First-principles data

crystal & symmetry & case & method & remark & result \\
\hline
GaRhO$_3$ & P6$_3$/mmc & - & HSE06 hybrid DFT & - & computed smallest direct band-gap energy E$_g$,dir 3.50 eV; computed fundamental gap including spin–orbit effects 3.45 eV \\
Sc$_2$GeSe$_4$ & R$\bar{3}$m & - & r2SCAN+rVV10 & - & computed smallest direct band-gap energy E$_g$,dir 1.51 eV \\
Na2LiPd2 & I4/mmm & - & r2SCAN meta-GGA & - & volumetric mass density 4.69 g/cm3; E$_{hull}$ (compound itself excluded from the hull) 86 meV/atom; E$_{coh}$ per atom 2.53 eV atom⁻¹; electronic DOS g(E$_F$) 0.26 per eV per atom \\
AgMgPS4 & I-4 & - & r2SCAN+rVV10 & - & formation energy -0.66 eV atom⁻¹ \\
KNi$_2$O$_4$ & P2$_1$/m & - & r2SCAN+U & - & atomic volume 12.5 Å³/atom \\
NaAg$_2$Mg$_2$Ga$_3$S$_8$ & P2 & - & HSE06 hybrid DFT & - & computed energy gap 2.75 eV \\
AcVO$_4$ & Cmce & - & HSE06 hybrid DFT & - & computed smallest direct band-gap energy E$_g$,dir 4.79 eV; computed fundamental gap including spin–orbit effects 4.76 eV \\
Zr$_2$GeSiSbTe & P$\bar{4}$m2 & - & r2SCAN meta-GGA & - & shear modulus 49 GPa; modulus of elasticity 113 GPa \\
Ti$_2$Au$_2$N & P$\bar{3}$m1 & - & r2SCAN meta-GGA & - & atomic volume 14.3 Å³/atom \\
La5Se2S5 & C2/m & - & DFT (PBEsol) & - & formation energy -2.14 eV atom⁻¹ \\
Ta2Se & P4/nmm & scheme: MBD-FI, parts: layers & HSE06+MBD-FI (on r2SCAN+D4's structures) & - & exfoliation energy at the HSE06+MBD-FI level 36.0 meV Å⁻² \\
orthorhombic BaI2 & Pnma & - & r2SCAN meta-GGA & - & magnetic moment 0.00 μB per atom \\
CuZn$_2$CoS$_4$ & I$\bar{4}$2m & - & HSE06 hybrid DFT & - & computed energy gap 0.00 eV \\
HfSnSe$_3$ & Pnma & (001) facet & r2SCAN+rVV10 & - & γ$_{surf}$ 0.21 J m⁻² \\
Ag$_3$CrF$_6$ & P2$_1$/c & (001) facet & r2SCAN meta-GGA & - & r2SCAN molecular adsorption energy of H$_2$ -0.22 eV \\
In$_8$Ga$_7$MoF$_{32}$ & Pm & - & r2SCAN meta-GGA & the magnetic order is undecided & magnetic moment 0.06 μB per atom \\
Nb2TeBr3 & C2/m & - & r2SCAN+D4 & - & formation energy -0.91 eV atom⁻¹ \\
Sc2Rh3Cd2 & I4/mmm & - & r2SCAN meta-GGA & - & magnetic moment 0.00 μB per atom \\
MgTa$_2$N$_4$ & Cmcm & Ga$_{Mg}$ & a hydrogen-like model (on r2SCAN's band mass) & a hydrogen-like estimate & HSE06 energy separation between the deepest defect level and the nearest band edge 0.00 eV; Ga donor level below the conduction band minimum (HSE06) 0.00 eV \\
Ti$_2$TcAl & Cmcm & (310) facet & r2SCAN meta-GGA & - & γ$_{surf}$ 2.49 J m⁻² \\
WAs$_2$O$_7$ & C2 & - & r2SCAN+U & - & magnetic moment 0.00 μB per atom \\
Ag$_{20}$Ge$_{10}$OS$_{20}$ & P$\bar{1}$ & (001) facet & r2SCAN meta-GGA & - & γ$_{surf}$ 0.37 J m⁻² \\
Sc8B8N3Br & P3m1 & - & r2SCAN meta-GGA & - & computed energy gap 0.00 eV \\
BiBO3 & P63 & - & r2SCAN meta-GGA & - & formation energy -1.95 eV atom⁻¹ \\